First-principles data

crystal  symmetry  system  method  remark  result
MgZnO2  Pmc21  Sc on Zn's site, an ordered alloy, with the pure elements as reservoirs  HSE06 hybrid DFT  a hybrid suits this metal reservoir poorly; not checked against measurements  defect formation enthalpy with the Fermi energy at midgap -5.20 eV; ground-state defect charge for E_F − E_V = E_g/2 1 e; defect formation energy ΔH_D,q (q = +1, E_F = E_V) -7.13 eV
MgZnSe2  P-4m2  interstitial Na, an ordered alloy, with the pure elements as reservoirs  rev-vdW-DF2 with HSE06 band edges  a lower state may be missing; not checked against measurements  defect formation enthalpy with the Fermi energy at midgap -0.20 eV; ground-state defect charge for E_F − E_V = E_g/2 1 e
YAG (Y3Al5O12)  Ia-3d, no. 230  substitutional Nb on the Al site, 16a site, 6-fold coordinated by O, average neighbour distance 1.92 Å, with elemental reservoirs  r2SCAN with HSE06 band edges  not checked against measurements  defect formation enthalpy with the Fermi energy at midgap 1.15 eV; ground-state defect charge for E_F − E_V = E_g/2 2 e
FeSi-type RuSi  P213  interstitial Mn, with the pure elements as reservoirs  HSE06 hybrid DFT  an unsure finite-size correction; a lower state may be missing; a hybrid suits this metal reservoir poorly; not checked against measurements  defect formation enthalpy with the Fermi energy at midgap 4.91 eV; ground-state defect charge for E_F − E_V = E_g/2 0.00 e; defect formation energy ΔH_D,q (q = +2, E_F = E_V) 4.32 eV; defect formation energy ΔH_D,q (q = +1, E_F = E_V) 4.60 eV; defect formation energy ΔH_D,q (q = 0, E_F = E_V) 4.91 eV; defect formation energy ΔH_D,q (q = -1, E_F = E_V) 5.54 eV
2H-MoTe2  P63/mmc  interstitial Na, with the pure elements as reservoirs  HSE06 hybrid DFT  a lower state may be missing; not checked against measurements  defect formation enthalpy with the Fermi energy at midgap 0.08 eV; ground-state defect charge for E_F − E_V = E_g/2 1 e; defect formation energy ΔH_D,q (q = +1, E_F = E_V) -0.52 eV; defect formation energy ΔH_D,q (q = 0, E_F = E_V) 0.58 eV
Zn2SnO4  P4_122, no. 91  substitutional In on the Sn site, chemical potentials referenced to the elemental phases  rev-vdW-DF2 with HSE06 band edges  not checked against measurements  defect formation enthalpy with the Fermi energy at midgap 1.83 eV; ground-state defect charge for E_F − E_V = E_g/2 -1 e
InAlP2  P-4m2  Bi on Al's site, with the pure elements as reservoirs  HSE06 hybrid DFT  not checked against measurements  defect formation enthalpy with the Fermi energy at midgap 3.03 eV; ground-state defect charge for E_F − E_V = E_g/2 0.00 e; defect formation energy ΔH_D,q (q = +2, E_F = E_V) 1.71 eV; defect formation energy ΔH_D,q (q = +1, E_F = E_V) 2.12 eV; defect formation energy ΔH_D,q (q = 0, E_F = E_V) 3.03 eV
rhombohedral BaTiO3  -  Al interstitial defect, chemical potentials referenced to the elemental phases  HSE06 hybrid DFT  a lower state may be missing; not checked against measurements  defect formation enthalpy with the Fermi energy at midgap -1.01 eV
rhombohedral Bi2Se3  R-3m  vanadium (V, which isn't a vacancy) on Bi's site, with the pure elements as reservoirs  r2SCAN+rVV10 with HSE06 band edges  not checked against measurements  defect formation enthalpy with the Fermi energy at midgap -0.73 eV; ground-state defect charge for E_F − E_V = E_g/2 0.00 e
ordered In0.25Al0.75As  P-43m, no. 215  substitutional Ir on the Al site, alloy with ordered site occupancies, growth conditions best suited to forming the defect, μ_Ir − μ_Ir(elemental) = -1.11 eV, μ_Al − μ_Al(elemental) = -0.96 eV  r2SCAN with HSE06 band edges  not checked against measurements  defect formation enthalpy with the Fermi energy at midgap 3.06 eV
ordered ZnSe0.25S0.75  P-43m, no. 215  substitutional Re on the Zn site, chemically ordered alloy, elemental reservoirs (Δμ_i = 0 for all species)  r2SCAN with HSE06 band edges  not checked against measurements  defect formation enthalpy with the Fermi energy at midgap 4.22 eV; ground-state defect charge for E_F − E_V = E_g/2 1 e
ordered Hf0.5Zr0.5O2  P2_1, no. 4  Ag interstitial defect, chemically ordered alloy, elemental reservoirs (Δμ_i = 0 for all species)  r2SCAN with HSE06 band edges  a lower state may be missing; not checked against measurements  defect formation enthalpy with the Fermi energy at midgap 5.69 eV; ground-state defect charge for E_F − E_V = E_g/2 1 e
Al8SbAs7  F-43m  P on Sb's site, an ordered alloy, with the pure elements as reservoirs  HSE06 hybrid DFT  not checked against measurements  defect formation enthalpy with the Fermi energy at midgap -1.25 eV; ground-state defect charge for E_F − E_V = E_g/2 0.00 e; defect formation energy ΔH_D,q (q = 0, E_F = E_V) -1.25 eV
ordered Mg0.75Cd0.25Te  P-43m, no. 215  substitutional P on the Cd site, chemically ordered alloy, elemental reservoirs (Δμ_i = 0 for all species)  HSE06 hybrid DFT  not checked against measurements  defect formation enthalpy with the Fermi energy at midgap 3.31 eV; ground-state defect charge for E_F − E_V = E_g/2 1 e; defect formation energy ΔH_D,q (q = +2, E_F = E_V) 1.71 eV; defect formation energy ΔH_D,q (q = +1, E_F = E_V) 1.94 eV; defect formation energy ΔH_D,q (q = 0, E_F = E_V) 3.45 eV; defect formation energy ΔH_D,q (q = -1, E_F = E_V) 4.97 eV
cuprite Cu2O  -  substitutional Re on the Cu site, chemical potentials referenced to the elemental phases  r2SCAN with HSE06 band edges  not checked against measurements  defect formation enthalpy with the Fermi energy at midgap 2.94 eV; ground-state defect charge for E_F − E_V = E_g/2 1 e
MgZn7Se8  F-43m  Cl on Se's site, an ordered alloy, on the 16e site with 3 Zn + 1 Mg neighbours at a mean 2.47 Å, with the pure elements as reservoirs  r2SCAN with HSE06 band edges  not checked against measurements  defect formation enthalpy with the Fermi energy at midgap -0.36 eV; ground-state defect charge for E_F − E_V = E_g/2 1 e
BiSbTe3  P2/m, no. 10  substitutional Re on the Bi site, chemically ordered alloy, elemental reservoirs (Δμ_i = 0 for all species)  r2SCAN+rVV10 with HSE06 band edges  an unsure finite-size correction; not checked against measurements  defect formation enthalpy with the Fermi energy at midgap 2.12 eV; ground-state defect charge for E_F − E_V = E_g/2 1 e
zinc-blende BP  F-43m, no. 216  substitutional Ag on the B site, chemical potentials referenced to the elemental phases  r2SCAN with HSE06 band edges  not converged with the cell's size; not checked against measurements  defect formation enthalpy with the Fermi energy at midgap 5.66 eV; ground-state defect charge for E_F − E_V = E_g/2 0.00 e
ordered AlSb0.75As0.25  P-43m, no. 215  substitutional B on the Sb site, chemically ordered alloy, elemental reservoirs (Δμ_i = 0 for all species)  r2SCAN+rVV10 with HSE06 band edges  not checked against measurements  defect formation enthalpy with the Fermi energy at midgap 2.48 eV; ground-state defect charge for E_F − E_V = E_g/2 -2 e
alpha-CaF2  -  K interstitial defect, chemical potentials referenced to the elemental phases  rev-vdW-DF2 with HSE06 band edges  a lower state may be missing; not checked against measurements  defect formation enthalpy with the Fermi energy at midgap 0.49 eV; ground-state defect charge for E_F − E_V = E_g/2 1 e
B-Nb2O5  C2/c, no. 15  Cr interstitial defect, chemical potentials referenced to the elemental phases  HSE06 hybrid DFT  a lower state may be missing; a hybrid suits this metal reservoir poorly; not checked against measurements  defect formation enthalpy with the Fermi energy at midgap -5.11 eV; ground-state defect charge for E_F − E_V = E_g/2 3 e; defect formation energy ΔH_D,q (q = +5, E_F = E_V) -13.47 eV; defect formation energy ΔH_D,q (q = +4, E_F = E_V) -12.57 eV; defect formation energy ΔH_D,q (q = +3, E_F = E_V) -11.23 eV; defect formation energy ΔH_D,q (q = +2, E_F = E_V) -7.51 eV
ordered Ga0.5Al0.5Sb  P-4m2, no. 115  Mn interstitial defect, chemically ordered alloy, elemental reservoirs (Δμ_i = 0 for all species)  HSE06 hybrid DFT  a lower state may be missing; a hybrid suits this metal reservoir poorly; not checked against measurements  defect formation enthalpy with the Fermi energy at midgap 1.03 eV; ground-state defect charge for E_F − E_V = E_g/2 2 e; defect formation energy ΔH_D,q (q = +2, E_F = E_V) -0.07 eV; defect formation energy ΔH_D,q (q = +1, E_F = E_V) 0.56 eV
luzonite Ga0.75Al0.25As  -  substitutional Zn on the Ga site, chemically ordered alloy, elemental reservoirs (Δμ_i = 0 for all species)  rev-vdW-DF2 with HSE06 band edges  not checked against measurements  defect formation enthalpy with the Fermi energy at midgap 0.26 eV; ground-state defect charge for E_F − E_V = E_g/2 -1 e
trigonal LiNbO3  -  substitutional K on the Li site, chemical potentials referenced to the elemental phases  HSE06 hybrid DFT  not checked against measurements  defect formation enthalpy with the Fermi energy at midgap 2.13 eV; ground-state defect charge for E_F − E_V = E_g/2 0.00 e; defect formation energy ΔH_D,q (q = +4, E_F = E_V) -3.23 eV; defect formation energy ΔH_D,q (q = 0, E_F = E_V) 2.13 eV